{"formula": "N2 O1 Ta1 Y1", "sg": "Fmmm", "xc": "mBEEF", "remark": "doubtful: it includes the strain energy of another functional's geometry", "heat of formation [eV/atom]": -2.0}
{"formula": "Bi2 Hf6 Zn1", "sg": "P-62m", "xc": "SOGGA11", "D(E) averaged from about 0.2 eV below to about 0.2 eV above EF [states/eV per atom]": 0.490}
{"formula": "Co2 Ni1 W1", "sg": "P4/mmm", "xc": "SevenNet-0 (machine-learned potential)", "remark": "without LO-TO splitting", "highest Γ-point phonon frequency [1/cm]": 242}
{"formula": "Au1 W3", "sg": "Pm-3n", "case": "uniaxially strained by -0.8% along [111]", "xc": "SevenNet-l3i5 (machine-learned potential)", "V/N [A^3/atom]": 17}